Calculated properties

Compound  Space group  Case  Theory  Remark  Result
IGZO (ZnInGaO4)  R3m, #160  interstitial F atom (F_i), Δμ_i = 0 for all elements, relative to the elemental phases  HSE  a lower state may be missing; not checked against measurements  formation energy with Fermi level at valence band top (charge +1) -0.02 eV
MgZn3Se4  P-43m  As on Se's site, an ordered alloy, in the growth that favours it most, with chemical potentials relative to the elements of -0.22 eV for As and -1.48 eV for Se  r²SCAN with HSE06 band edges  not checked against measurements  formation energy with Fermi level at valence band top (charge +3) 1.18 eV; formation energy with Fermi level at valence band top (charge +2) 0.88 eV; formation energy with Fermi level at valence band top (charge +1) 0.96 eV; formation energy with Fermi level at valence band top (charge 0) 1.19 eV; formation energy with Fermi level at valence band top (charge -1) 2.15 eV; formation energy with Fermi level in mid gap 0.84 eV
2H-molybdenum(IV) selenide  -  interstitial Pt atom (Pt_i), optimal growth conditions for doping, Pt at -0.12 eV on a chemical-potential scale where the pure element is 0  r²SCAN+rVV10 with HSE06 band edges  a lower state may be missing; the defect may not keep this charge in a larger cell; not checked against measurements  formation energy with Fermi level at valence band top (charge +2) 2.47 eV; formation energy with Fermi level at valence band top (charge +1) 2.18 eV
rock-salt lead monoselenide  -  P incorporated on the Pb sublattice (PPb), best-case growth conditions for incorporation, μ_P = 0 eV and μ_Pb = -0.97 eV with the elemental standard states as zero  r²SCAN+rVV10 with HSE06 band edges + a hydrogenic model with r²SCAN's band mass  not checked against measurements  formation energy with Fermi level at valence band top (charge 0) 1.65 eV
ordered ZnSe0.25S0.75  P-43m, #215  interstitial Pt atom (Pt_i), ordered alloy, under the most favorable growth conditions for the defect, Δμ_Pt = -0.2 eV relative to the elemental phase  r²SCAN with HSE06 band edges  a lower state may be missing; not checked against measurements  formation energy with Fermi level at valence band top (charge +2) 1.26 eV; formation energy with Fermi level at valence band top (charge +1) 1.71 eV; formation energy with Fermi level at valence band top (charge 0) 2.49 eV; formation energy with Fermi level at valence band top (charge -1) 6.01 eV; formation energy with Fermi level at valence band top (charge -2) 9.27 eV; formation energy with Fermi level in mid gap 2.49 eV
luzonite-type Ga0.75Al0.25As  -  interstitial B atom (B_i), ordered alloy, under the most favorable growth conditions for the defect, Δμ_B = -0.09 eV relative to the elemental phase  r²SCAN with HSE06 band edges  a lower state may be missing; not checked against measurements  formation energy with Fermi level at valence band top (charge +3) 3.63 eV; formation energy with Fermi level at valence band top (charge +2) 3.85 eV; formation energy with Fermi level at valence band top (charge +1) 3.23 eV; formation energy with Fermi level at valence band top (charge 0) 4.33 eV; formation energy with Fermi level at valence band top (charge -1) 5.50 eV; formation energy with Fermi level at valence band top (charge -2) 7.50 eV
MgZnO2  Pmc21  Ge on Zn's site, an ordered alloy, in the growth that favours it most, with chemical potentials relative to the elements of 0 eV for Ge and -0.24 eV for Zn  r²SCAN with HSE06 band edges  the host itself is unstable; the chemical potentials are unsure; not checked against measurements  formation energy with Fermi level at valence band top (charge +2) -4.73 eV; formation energy with Fermi level at valence band top (charge 0) 1.88 eV
ordered Ga0.875Al0.125As  F-43m, #216  Ir incorporated on the Ga sublattice (IrGa), chemically ordered alloy, host site 4a with 4-fold As coordination, d_avg = 2.46 Å, in the growth limit that most favors the defect, μ_Ir = -1.11 eV and μ_Ga = -0.62 eV vs. the elements  r²SCAN with HSE06 band edges  not checked against measurements  formation energy with Fermi level at valence band top (charge +2) 2.07 eV; formation energy with Fermi level at valence band top (charge +1) 2.22 eV; formation energy with Fermi level at valence band top (charge 0) 2.93 eV; formation energy with Fermi level at valence band top (charge -1) 3.89 eV; formation energy with Fermi level at valence band top (charge -2) 5.38 eV; formation energy with Fermi level in mid gap 2.93 eV